{"compound": "Pt adatom on suspended single-layer 1H-MoS2 with a single Re_Mo substitution", "system": "adsorbed state, 81-atom supercell of the sheet", "method": "r2SCAN+rVV10", "remark": "the spin state depends on the k-mesh", "highest occupied level relative to vacuum on the atom side [eV]": -4.45, "LUMO energy relative to the vacuum level on the atom's side [eV]": -4.26}